Computed values

* W₂CoIr₃ (R-3m): AM05 (remark: not the ground state) electronic DOS in a window of about ±0.2 eV centered on the Fermi energy 1.276 states/eV per atom, spin polarisation near the Fermi level -14.23 %, maximum atom-resolved spin moment 0.849 Bohr magnetons
* L21 TiFe₂Al: DFT (LDA) electronic DOS in a window of about ±0.2 eV centered on the Fermi energy 0.986 states/eV per atom, average vF 2.108 10⁵ m/s, spin polarisation near the Fermi level -60.94 %, maximum atom-resolved spin moment 0.522 Bohr magnetons
* CoGe₂ (Fm-3m), on the lattice of CoSi2: SCAN+rVV10 electronic DOS in a window of about ±0.2 eV centered on the Fermi energy 0.365 states/eV per atom, average vF 7.558 10⁵ m/s, maximum atom-resolved spin moment 0.000 Bohr magnetons
* CoCuAl2 (Imm2): hybrid DFT (HSE06) electronic DOS in a window of about ±0.2 eV centered on the Fermi energy 0.219 states/eV per atom, average vF 7.362 10⁵ m/s, VRH shear modulus G 56.97 GPa, Young's modulus (Voigt–Reuss–Hill average) 152.1 GPa, Poisson's ratio (Hill) 0.335, aggregate compressional wave velocity VP 6.184 km/s
* CaCu₄Sb₂ (R-3m): DFT-PBEsol electronic DOS in a window of about ±0.2 eV centered on the Fermi energy 0.278 states/eV per atom
* B2 PdLi: optB88-vdW electronic DOS in a window of about ±0.2 eV centered on the Fermi energy 0.348 states/eV per atom, average vF 7.345 10⁵ m/s
* BaPdLi₂ (R-3m), on the lattice of BaPdAg2: r²SCAN+SOC electronic DOS in a window of about ±0.2 eV centered on the Fermi energy 0.576 states/eV per atom, average vF 3.722 10⁵ m/s
* Ti4CN2 (I4/mmm), on the lattice of Hf4CN2: DFT-PBEsol electronic DOS in a window of about ±0.2 eV centered on the Fermi energy 0.728 states/eV per atom
* Mg₃Cu₂In (P4/mmm), -1.5% biaxial strain in the (001) plane: PBEsol+SOC electronic DOS in a window of about ±0.2 eV centered on the Fermi energy 0.293 states/eV per atom
* ScPdIn (Cmcm): hybrid DFT (HSE06) electronic DOS in a window of about ±0.2 eV centered on the Fermi energy 0.370 states/eV per atom
* InAsSnS (R3m), on the lattice of InSbSnS: hybrid DFT (HSE06) electronic DOS in a window of about ±0.2 eV centered on the Fermi energy 0.142 states/eV per atom
* 1T-ZrTe₂ (P-3m1), +1.5% uniaxial strain along [1-100]: HSE06+D3(BJ) electronic DOS in a window of about ±0.2 eV centered on the Fermi energy 0.205 states/eV per atom, average vF 5.079 10⁵ m/s, strain energy per atom 1.360 meV atom⁻¹, longitudinal stress in uniaxial tension (+) or compression (−) 1.153 GPa
* Ti₄MoIr₃ (P4/mmm): BEEF-vdW electronic DOS in a window of about ±0.2 eV centered on the Fermi energy 0.911 states/eV per atom
* TiNiSb (F-43m): DFT-PBEsol electronic DOS in a window of about ±0.2 eV centered on the Fermi energy 1.191 states/eV per atom, average vF 2.388 10⁵ m/s, directionally averaged bare plasma frequency 3.636 eV, bulk resistivity × MFP, directional mean 10.67 10⁻¹⁶ Ω m²
* Hf₂Si (I4/mcm), +2.4% biaxial strain in the (001) plane, other dimensions held: hybrid DFT (HSE06) electronic DOS in a window of about ±0.2 eV centered on the Fermi energy 0.335 states/eV per atom, strain energy per atom 22.89 meV atom⁻¹, mean in-plane stress σ∥ (positive = tensile) 7.787 GPa
* AgInSn (Amm2): HISS electronic DOS in a window of about ±0.2 eV centered on the Fermi energy 0.393 states/eV per atom, average vF 10.18 10⁵ m/s
* Hf₃C₂F (P-3m1), on the lattice of Hf3C2N: DFT-PBEsol electronic DOS in a window of about ±0.2 eV centered on the Fermi energy 0.328 states/eV per atom
* LiMgPtBi (F-43m): TM electronic DOS in a window of about ±0.2 eV centered on the Fermi energy 0.212 states/eV per atom, average vF 6.251 10⁵ m/s
* Fe2Mn3Ni (C2/m), on the lattice of Fe2Pd3Ni: rVV10 electronic DOS in a window of about ±0.2 eV centered on the Fermi energy 2.004 states/eV per atom, spin polarisation near the Fermi level 5.37 %, maximum atom-resolved spin moment 2.524 Bohr magnetons
* NbAg₂Cu (P4/mmm), on the lattice of NbRu2Cu: SOGGA (remark: doubtful: a missing or small moment may come from starting with too little spin, or none) electronic DOS in a window of about ±0.2 eV centered on the Fermi energy 1.728 states/eV per atom, average vF 1.991 10⁵ m/s
* TiMo2Al2 (P4/mbm): DFT (LDA) electronic DOS in a window of about ±0.2 eV centered on the Fermi energy 0.384 states/eV per atom
* In₃BAs₃Sb (Pmm2): DFT (r2SCAN) electronic DOS in a window of about ±0.2 eV centered on the Fermi energy 0.050 states/eV per atom
* WMoO₄ (Imm2): DFT-PBEsol electronic DOS in a window of about ±0.2 eV centered on the Fermi energy 0.467 states/eV per atom
* Lu₂ZrInO (P4/mmm), on the lattice of Y2ZrInO: hybrid DFT (HSE06) electronic DOS in a window of about ±0.2 eV centered on the Fermi energy 0.636 states/eV per atom